DFT results

compound; space group; measured; functional; B_0 [GPa]
BaMgSbCl; R-3m; -; r2SCAN+rVV10; 38
Rh3In5Te2; I-43m; -; DFT-PBEsol; 106
triclinic Hf10TaNbSi20As4; #2; -; DFT-r2SCAN; 140
rhombohedral Pa3AsN4; #166; -; DFT-r2SCAN; 181
hexagonal CeCo3B2; #191; -; DFT-r2SCAN; 203
rhombohedral Y6WO12; #148; -; r2SCAN+rVV10; 160
rhombohedral Ti2InSnC; #160; -; DFT-r2SCAN; 117
Li2GdScNb20O32; P1; -; DFT-r2SCAN; 99
Ag3Nb4O12; P-1; -; DFT-r2SCAN; 96
orthorhombic CsTa2Se4; #59; -; DFT-r2SCAN; 44
Ni; Fm-3m; bulk modulus 183 GPa (fcc, polycrystal); DFT-r2SCAN; 220
trigonal NaGe10MoTe8Se4; #156; -; r2SCAN+rVV10; 39
triclinic KNaSb2F10; #1; -; r2SCAN+rVV10; 19
triclinic Cs16Rb8La8H4OF42; #1; -; DFT-r2SCAN; 23
tetragonal BaLa2ZnSe4S; #140; -; r2SCAN+rVV10; 58
tetragonal RhMo2O6; #136; -; DFT-r2SCAN; 269
trigonal Sc2Hf5NbN8; #164; -; DFT-r2SCAN; 265
rhombohedral Sn14RuTe13; #148; -; DFT-PBEsol; 49
K4(HNO3)3(NO3)4; P1; -; r2SCAN+rVV10; 16
YHf4N6; Cmcm; -; DFT-r2SCAN; 228
hexagonal TiCuSi; #189; -; DFT-r2SCAN; 151
hexagonal Mn4VN5; #194; -; DFT-r2SCAN; 224
InAl4N5; P21; -; DFT-r2SCAN; 195
rhombohedral dilithium chromate; #148; -; r2SCAN+U; 50